Crystal  Theory  Result
vapor-phase protonolysis of V(N(CH$_3$)$_2$)4 with HCOOH, yielding V(N(CH$_3$)$_2$)3(HCOO) + HN(CH$_3$)$_2$  ωB97X-D3(BJ)  first reactant's reacting V–N bond length 1.85 angstrom; BO_Mayer(V–N) of the reacting bond in reactant 1 0.95; Hirshfeld stockholder charge of the first reactant's vanadium atom 0.43 e; d(H–O) of the reacting bond in the second reactant 0.97 angstrom; Mayer bond order (MBO) of the reactive H–O bond in the second reactant 0.95
the gas-phase protolysis V(N(CH3)2)4 + N2H4 → V(N(CH3)2)3(NH2NH) + HN(CH3)2  ωB97X-D3(BJ)  first reactant's reacting V–N bond length 1.85 angstrom; BO_Mayer(V–N) of the reacting bond in reactant 1 0.95; Hirshfeld stockholder charge of the first reactant's vanadium atom 0.43 e; d(H–N) of the reacting bond in the second reactant 1.02 angstrom; Mayer bond order (MBO) of the reactive H–N bond in the second reactant 0.99